Compound, Space group, Functional, Result
Zr4Ru5Sn, P4/mmm, DFT-r2SCAN, PDOS(E_F) of zirconium 4d orbitals per eV per atom of Zr 0.16; PDOS(E_F) of ruthenium 4d orbitals per eV per atom of Ru 0.18; PDOS(E_F) of tin 5s orbitals per eV per atom of Sn 0.005; PDOS(E_F) of tin 5p orbitals per eV per atom of Sn 0.075
Rh6Zn5Ga, Cmmm, DFT-r2SCAN, d_NN(Rh–Ga) 2.57 Å; d_NN(Rh–Zn) 2.57 Å
Ba2Mo3O10, C2/m, r²SCAN+U, bulk elastic modulus 104 GPa
CuMn2Fe3(PO4)6, P1, r²SCAN+U, effective density of states in the valence band at 300 K 2.1e+20 cm^-3; E(VB) − E(VB−1) in the spin channel of the valence-band maximum 0.07 eV; depth of the opposite-spin valence-band top below the VBM 0.20 eV
BaNi5Ga3, Cmcm, DFT-r2SCAN, ε_2^inter(0.5 eV) 97; ε_2^inter(0.75 eV) 60; ε_2^inter(1 eV) 41; ε_2^inter(1.25 eV) 32; ε_2^inter(1.5 eV) 27; ε_2^inter(2 eV) 17
Sc2IrGe, P21/m, DFT-r2SCAN, DOS(E_F) 0.49 per eV per atom
La8CoNiRh2, Cmmm, DFT-r2SCAN, Ni 3d orbital occupancy per atom 8.8; centre of gravity of the occupied Ni 3d states with respect to the Fermi energy -2.37 eV; Rh 4d orbital occupancy per atom 8.3; centre of gravity of the occupied Rh 4d states with respect to the Fermi energy -2.98 eV
Ra4AcMn3O12, R-3m, r²SCAN+U, Mn 3d orbital occupancy per atom 4.8; centre of gravity of the occupied Mn 3d states with respect to the Fermi energy -3.46 eV; Ac 6d orbital occupancy per atom 1.3; centre of gravity of the occupied Ac 6d states with respect to the Fermi energy -2.62 eV; Ac 5f orbital occupancy per atom 0.6; centre of gravity of the occupied Ac 5f states with respect to the Fermi energy -2.04 eV
P2O3, P21, r²SCAN+rVV10 shifted to the HSE06 gap, "refractive index (589 nm, 26° from c) 1.82; refractive index n_b at 589 nm 1.92; 589 nm refractive index along an indicatrix axis inclined at 13° to a 2.01"
IrVI6, P-31m, r²SCAN+U+rVV10 shifted to the HSE06 gap, "calculated E_onset − E_g 0.10 eV; photon energy hν at the 10 per micron onset of direct absorption 1.92 eV; linear absorption coefficient (direct transitions, 589 nm) 6.2 per μm; limiting efficiency of a 0.5-micrometre-thick solar cell based on the direct absorption spectrum 25.2 %"
CsTl2WCl8, P2/m, r²SCAN+U+rVV10 shifted to the HSE06 gap, "calculated E_onset − E_g 0.04 eV; photon energy hν at the 10 per micron onset of direct absorption 1.55 eV; linear absorption coefficient (direct transitions, 589 nm) 7.1 per μm; limiting efficiency of a 0.5-micrometre-thick solar cell based on the direct absorption spectrum 31.6 %"
Y2FeRh5B2, P4/mbm, DFT-r2SCAN, mean atomic volume 14.1 Å3/atom
Ca6Cu2Sn, Immm, DFT-r2SCAN, DOS(E_F) 0.50 per eV per atom
Ca4Zn3Ga5, Pm, DFT-r2SCAN, elastic stiffness constant C11 101 GPa; elastic stiffness constant C12 21.0 GPa; elastic stiffness constant C13 29.3 GPa; elastic stiffness constant C22 128 GPa; elastic stiffness constant C23 37.2 GPa; elastic stiffness constant C33 101 GPa
Y3AuAl2, P4/mmm, DFT-r2SCAN, E_form -0.58 eV/atom
Ag2AuF, P4/mmm, DFT-r2SCAN, d_NN(Ag–F) 2.59 Å; Au–Au nearest-neighbor distance 2.89 Å